DFT results

[DFT (r2SCAN)] tetragonal TaTi3 (space group I4/mmm, no. 139), lattice fixed to that of TaAl3: ρλ figure of merit for basal-plane transport = 7.345 10⁻¹⁶ Ω m², bulk resistivity × MFP, c direction = 4.942 10⁻¹⁶ Ω m²
[DFT (PBEsol)] rhombohedral GeInTe2 (space group R-3m, no. 166), (0001) in-plane biaxial strain of -1.5%: ρλ figure of merit for basal-plane transport = 15.60 10⁻¹⁶ Ω m², bulk resistivity × MFP, c direction = 15.79 10⁻¹⁶ Ω m², average in-plane stress (σ_xx + σ_yy)/2 (tensile > 0) = -0.952 GPa
[r2SCAN+rVV10] tetragonal IrNiRu (space group I4mm, no. 107), lattice fixed to that of RuNiCu: ρλ figure of merit for basal-plane transport = 4.000 10⁻¹⁶ Ω m², bulk resistivity × MFP, c direction = 5.308 10⁻¹⁶ Ω m²
[DFT (PBEsol)] tetragonal GaMoNi (space group I4mm, no. 107), lattice fixed to that of TaNiGa: ρλ figure of merit for basal-plane transport = 8.809 10⁻¹⁶ Ω m², bulk resistivity × MFP, c direction = 15.06 10⁻¹⁶ Ω m²
[DFT (r2SCAN)] Ti2NiAu (space group P4mm): ρλ figure of merit for basal-plane transport = 10.79 10⁻¹⁶ Ω m², bulk resistivity × MFP, c direction = 21.05 10⁻¹⁶ Ω m²
[DFT (PBEsol)] Ta2WMo2 (space group I4mm): ρλ figure of merit for basal-plane transport = 7.230 10⁻¹⁶ Ω m², bulk resistivity × MFP, c direction = 9.528 10⁻¹⁶ Ω m², VRH Poisson's ratio = 0.317, polycrystalline longitudinal sound velocity = 5.182 km/s, polycrystalline transverse sound velocity = 2.682 km/s, Debye temperature from elastic constants = 353.4 K
[DFT (PBEsol)] Zr2CO (space group R-3m), +1% uniaxial strain along [0001]: ρλ figure of merit for basal-plane transport = 9.071 10⁻¹⁶ Ω m², bulk resistivity × MFP, c direction = 23.48 10⁻¹⁶ Ω m², strain-induced change in total energy = 0.864 meV/atom, uniaxial stress (tension positive) = 2.400 GPa
[DFT (LDA)] rock-salt TiN (space group Fm-3m), +1% biaxial strain in the (001) plane: ρλ figure of merit for basal-plane transport = 6.015 10⁻¹⁶ Ω m², bulk resistivity × MFP, c direction = 5.858 10⁻¹⁶ Ω m², strain-induced change in total energy = 4.115 meV/atom, average in-plane stress (σ_xx + σ_yy)/2 (tensile > 0) = 7.357 GPa
[DFT (PBEsol)] trigonal LuS3Sc2 (space group P-3m1, no. 164): ρλ figure of merit for basal-plane transport = 9.302 10⁻¹⁶ Ω m², bulk resistivity × MFP, c direction = 9.915 10⁻¹⁶ Ω m², VRH Poisson's ratio = 0.278, polycrystalline longitudinal sound velocity = 5.725 km/s, polycrystalline transverse sound velocity = 3.175 km/s, Debye temperature from elastic constants = 404.7 K
[DFT (PBEsol)] rhombohedral CLuSSc (space group R3m, no. 160): ρλ figure of merit for basal-plane transport = 77.13 10⁻¹⁶ Ω m², bulk resistivity × MFP, c direction = 99.74 10⁻¹⁶ Ω m², VRH Poisson's ratio = 0.201, polycrystalline longitudinal sound velocity = 5.978 km/s, polycrystalline transverse sound velocity = 3.659 km/s, Debye temperature from elastic constants = 479.8 K
[DFT (PBEsol)] trigonal Al3CuPt2 (space group P-3m1, no. 164): ρλ figure of merit for basal-plane transport = 11.11 10⁻¹⁶ Ω m², bulk resistivity × MFP, c direction = 22.43 10⁻¹⁶ Ω m², VRH Poisson's ratio = 0.378, polycrystalline longitudinal sound velocity = 4.709 km/s, polycrystalline transverse sound velocity = 2.088 km/s, Debye temperature from elastic constants = 291.9 K
[DFT (r2SCAN)] tetragonal CuNi (space group I4_1/amd, no. 141): ρλ figure of merit for basal-plane transport = 11.73 10⁻¹⁶ Ω m², bulk resistivity × MFP, c direction = 11.53 10⁻¹⁶ Ω m²
[DFT (r2SCAN)] tetragonal P2ScTa (space group P4/mmm, no. 123): ρλ figure of merit for basal-plane transport = 9.470 10⁻¹⁶ Ω m², bulk resistivity × MFP, c direction = 8.525 10⁻¹⁶ Ω m²
[DFT (r2SCAN)] Zr3Zn (space group I4/mmm): ρλ figure of merit for basal-plane transport = 19.62 10⁻¹⁶ Ω m², bulk resistivity × MFP, c direction = 24.68 10⁻¹⁶ Ω m²
[DFT (PBEsol)] rhombohedral MoTa4 (space group R-3m, no. 166): ρλ figure of merit for basal-plane transport = 5.883 10⁻¹⁶ Ω m², bulk resistivity × MFP, c direction = 7.037 10⁻¹⁶ Ω m², VRH Poisson's ratio = 0.352, polycrystalline longitudinal sound velocity = 4.467 km/s, polycrystalline transverse sound velocity = 2.135 km/s, Debye temperature from elastic constants = 277.5 K
[DFT (r2SCAN)] tetragonal AgNi2Sn (space group P4/mmm, no. 123): ρλ figure of merit for basal-plane transport = 10.07 10⁻¹⁶ Ω m², bulk resistivity × MFP, c direction = 9.669 10⁻¹⁶ Ω m²
[DFT (r2SCAN)] WC-type MoP: ρλ figure of merit for basal-plane transport = 12.93 10⁻¹⁶ Ω m², bulk resistivity × MFP, c direction = 9.153 10⁻¹⁶ Ω m²
[BLYP] tetragonal CuO (space group P4_2/mmc, no. 131): ρλ figure of merit for basal-plane transport = 17.57 10⁻¹⁶ Ω m², bulk resistivity × MFP, c direction = 8.771 10⁻¹⁶ Ω m²
[WC] tetragonal AgGaPt2 (space group I4/mmm, no. 139): ρλ figure of merit for basal-plane transport = 13.56 10⁻¹⁶ Ω m², bulk resistivity × MFP, c direction = 8.111 10⁻¹⁶ Ω m²
[DFT (PBEsol)] rhombohedral BaGaNiPd (space group R3m, no. 160): ρλ figure of merit for basal-plane transport = 12.03 10⁻¹⁶ Ω m², bulk resistivity × MFP, c direction = 36.39 10⁻¹⁶ Ω m², VRH Poisson's ratio = 0.332, polycrystalline longitudinal sound velocity = 3.578 km/s, polycrystalline transverse sound velocity = 1.792 km/s, Debye temperature from elastic constants = 214.7 K
[DFT (PBEsol)] tetragonal AsGeTi (space group P4/nmm, no. 129): ρλ figure of merit for basal-plane transport = 10.81 10⁻¹⁶ Ω m², bulk resistivity × MFP, c direction = 49.16 10⁻¹⁶ Ω m², VRH Poisson's ratio = 0.206, polycrystalline longitudinal sound velocity = 6.091 km/s, polycrystalline transverse sound velocity = 3.707 km/s, Debye temperature from elastic constants = 482.0 K
[DFT (r2SCAN)] Hf2NiGa (space group P4/mmm): ρλ figure of merit for basal-plane transport = 10.12 10⁻¹⁶ Ω m²
[DFT (r2SCAN)] tetragonal Ga2La3Zn (space group P4/mmm, no. 123): ρλ figure of merit for basal-plane transport = 23.37 10⁻¹⁶ Ω m², bulk resistivity × MFP, c direction = 19.62 10⁻¹⁶ Ω m², VRH Poisson's ratio = 0.284, polycrystalline longitudinal sound velocity = 3.692 km/s, polycrystalline transverse sound velocity = 2.027 km/s, Debye temperature from elastic constants = 224.9 K
[DFT (PBEsol)] WPtCu (space group P-6m2), on the lattice of NbPtCu: ρλ figure of merit for basal-plane transport = 15.86 10⁻¹⁶ Ω m², bulk resistivity × MFP, c direction = 7.099 10⁻¹⁶ Ω m²